wurtzite AlN in P63mc, Sb on N's site, net spin 1 μB at charge +1 and 0 μB at charge 0 by r²SCAN (remark: such values missed their lab check) -> relaxation energy (charge +1, from the geometry of charge 0) 0.67 eV, Huang Rhys factor (charge +1, from the geometry of charge 0) 12, effective phonon energy (charge +1, along the +1/0 configuration coordinate) 44 meV, relaxation energy (charge 0, from the geometry of charge +1) 0.73 eV, Huang Rhys factor (charge 0, from the geometry of charge +1) 13, effective phonon energy (charge 0, along the +1/0 configuration coordinate) 46 meV